Computed values

DFT (PBEsol) predicts that Sc<sub>4</sub>AsP<sub>2</sub>Te (Cmmm) has a mass per unit volume of 4.600 g/cm3, an average nearest-neighbor distance ⟨d<sub>NN</sub>⟩ of 2.669 angstrom, an a of 7.703 angstrom, a length of lattice vector b of 10.86 angstrom, a c of 3.833 angstrom and a mean P-site bond distance (CN = 6) of 2.719 angstrom.
r2SCAN meta-GGA gives MnFe<sub>3</sub> (Pm-3m) a mass per unit volume of 7.217 g/cm3, an average nearest-neighbor distance ⟨d<sub>NN</sub>⟩ of 2.625 angstrom, an a of 3.713 angstrom and a mean Fe-site bond distance (CN = 12) of 2.625 angstrom.